vdW-DF2 gives the neutral copper interstitial in HgNO3I (Pnma, No. 62) (48-atom cell) a total spin magnetic moment of the cell of 1 μB and a largest local magnetic moment (spin contribution) of 0.306 μB.

DFT (LDA) gives germanium replacing molybdenum in molybdite (MoO3) (25% Ge) a total spin magnetic moment of the cell of 2 μB and a largest local magnetic moment (spin contribution) of 0.814 μB.